{"formula": "LiBiSnTe3", "sg": "P3m1", "case": "(10-13) slab", "xc": "r2SCAN+rVV10", "remark": "perhaps lowered by a distortion", "γ_surf [J m⁻²]": 0.37}
{"formula": "diamond cubic Si", "sg": "Fd-3m", "case": "(211) surface", "experiment": "Si (Fd-3m): surface energy 1.23 J/m² ({111} implied)", "xc": "r2SCAN", "γ_surf [J m⁻²]": 1.66}
{"formula": "MoIr3", "sg": "P63/mmc", "case": "(20-21) slab", "xc": "r2SCAN", "γ_surf [J m⁻²]": 3.09}
{"formula": "Zr6Sn2O", "sg": "P4/mnc", "case": "(001) slab", "xc": "r2SCAN", "γ_surf [J m⁻²]": 1.46}
{"formula": "Zr3In", "sg": "P4/mmm", "case": "(101) surface", "xc": "r2SCAN+rVV10", "γ_surf [J m⁻²]": 1.81}
{"formula": "Ca3Ga2Sn2SiO12", "sg": "I41/acd", "case": "(100) slab", "xc": "r2SCAN", "remark": "may be polar", "γ_surf [J m⁻²]": 1.65}
{"formula": "Y6Pt2C", "sg": "C2/m", "case": "(201) surface", "xc": "r2SCAN", "γ_surf [J m⁻²]": 1.01}
{"formula": "Ca3Pd2Ga2", "sg": "Pbcm", "case": "(100) slab", "xc": "r2SCAN", "γ_surf [J m⁻²]": 0.82}
{"formula": "CaAc2Ge2", "sg": "P4/mbm", "case": "(210) surface", "xc": "r2SCAN+rVV10", "γ_surf [J m⁻²]": 1.18}
{"formula": "ScFe4Si2", "sg": "Pnnm", "case": "(100) slab", "xc": "r2SCAN", "γ_surf [J m⁻²]": 2.27}
{"formula": "Mn6CoRu", "sg": "Cmmm", "case": "(110) surface", "xc": "r2SCAN", "γ_surf [J m⁻²]": 2.31}
{"formula": "As2OS2", "sg": "P4/nmm", "case": "(201) slab", "xc": "r2SCAN+rVV10", "remark": "perhaps lowered by a distortion", "γ_surf [J m⁻²]": 0.24}
{"formula": "PbNd2Si2Se8", "sg": "C2/c", "case": "(010) slab", "xc": "r2SCAN+rVV10", "γ_surf [J m⁻²]": 0.39}
{"formula": "BeSiSbP", "sg": "Cc", "case": "(110) slab", "xc": "r2SCAN", "γ_surf [J m⁻²]": 0.95}
{"formula": "NbO(PO4)", "sg": "Cc", "case": "(010) slab", "xc": "r2SCAN", "γ_surf [J m⁻²]": 1.29}
{"formula": "TaI4", "sg": "C2/m", "case": "(001) slab", "xc": "r2SCAN+rVV10", "γ_surf [J m⁻²]": 0.15}
{"formula": "Pd5InSe2", "sg": "I4/mmm", "case": "(001) slab", "xc": "r2SCAN+rVV10", "γ_surf [J m⁻²]": 0.26}
{"formula": "TlMnCl3", "sg": "Pnma", "case": "(110) slab", "xc": "r2SCAN", "γ_surf [J m⁻²]": 0.29}
{"formula": "CuGaSiSe4", "sg": "I-4", "case": "(121) slab", "xc": "r2SCAN", "remark": "may be polar", "γ_surf [J m⁻²]": 0.55}
{"formula": "Fe8Ga2Ge", "sg": "C2/m", "case": "(51-1) slab", "xc": "r2SCAN", "γ_surf [J m⁻²]": 1.79}
{"formula": "Ho2W2C3", "sg": "C2/m", "case": "(001) slab", "xc": "r2SCAN", "γ_surf [J m⁻²]": 2.11}
{"formula": "CdIn2Se4", "sg": "P-3m1", "case": "(0001) surface", "xc": "r2SCAN+rVV10", "γ_surf [J m⁻²]": 0.13}
{"formula": "Y2MgGa2", "sg": "P4/mbm", "case": "(301) slab", "xc": "PBEsol", "γ_surf [J m⁻²]": 1.31}
{"formula": "CsPt2Bi2", "sg": "I4/mmm", "case": "(105) surface", "xc": "r2SCAN+rVV10", "remark": "perhaps lowered by a distortion", "γ_surf [J m⁻²]": 0.32}
{"formula": "ZrZn", "sg": "Pm-3m", "case": "(211) slab", "xc": "r2SCAN", "γ_surf [J m⁻²]": 1.90}
{"formula": "Ta4GaSi", "sg": "P4/mcc", "case": "(101) slab", "xc": "r2SCAN", "γ_surf [J m⁻²]": 2.73}
{"formula": "spinel MgRh2O4", "case": "(111) slab", "xc": "r2SCAN", "γ_surf [J m⁻²]": 1.97}
{"formula": "Ba2ZnSb2", "sg": "Ibam", "case": "(110) slab", "xc": "r2SCAN", "γ_surf [J m⁻²]": 0.45}
{"formula": "LiNb2O5", "sg": "Cmcm", "case": "(001) slab", "xc": "r2SCAN", "γ_surf [J m⁻²]": 0.83}
{"formula": "Sc5SiSe5", "sg": "C2/m", "case": "(001) surface", "xc": "r2SCAN", "γ_surf [J m⁻²]": 0.72}
{"formula": "Sc2SeS2", "sg": "Fddd", "case": "(013) slab", "xc": "r2SCAN", "γ_surf [J m⁻²]": 0.52}
{"formula": "CaNi2Zn3", "sg": "P6/mmm", "case": "(0001) surface, no spin", "xc": "r2SCAN", "γ_surf [J m⁻²]": 1.39}